DFT results

| crystal | symmetry | system | measured | method | remark | result |
|---|---|---|---|---|---|---|
| MnCoAs | Pnma, No. 62 | - | - | r2SCAN | - | ρ_calc 7.87 g/cm3; energy relative to competing phases 37 meV/atom; cohesive energy 3.89 eV per atom; density of states at the Fermi energy 0.26 per eV per atom |
| LiYF4 | I41/a | (112) surface | - | HSE06, as a correction to r²SCAN | about 0.5 eV more on a face of like energy | EA (HSE06) 0.33 eV; HSE06 ionisation potential (IP) for the lowest-energy facet 10.61 eV |
| CoNi₄ | R3̄m, No. 166 | - | Ni0.8Co0.2 (alloy, fcc, Fm-3m): saturation magnetisation 0.91 T | r2SCAN | - | largest atomic magnetic moment 1.99 Bohr magnetons; magnetic polarization J 1.06 T; unsigned degree of spin polarisation at EF 76 %; energy change from FM to the most stable non-FM ordering 22 meV per magnetic atom |
| La₂₄Ti₁₁GeO₆₀ | Pm, No. 6 | - | - | r2SCAN | - | average volume per atom 15.5 Å^3/atom |
| LuIn | Pm-3m | - | - | r²SCAN+rVV10 | - | K0 67 GPa |
| chalcopyrite CuGaTe2 | I-42d | (110) surface, against: water | - | band alignment (HSE06, as a correction to r²SCAN+rVV10) | - | minimum HSE06 band-edge margin of the lowest-energy surface for straddling the water redox potentials at neutral pH -0.11 eV |
| ZrSnO4 | P2/c | - | - | HSE06 | - | net magnetization 0.00 μB/atom |
| ZnInAsSe | R3m, No. 160 | tin replacing arsenic (Sn_As) | - | the study of a defect (r²SCAN+rVV10, against HSE06's band edges) | - | formation energy of the defect with the Fermi level at mid-gap, under growth conditions that favour it 1.43 eV |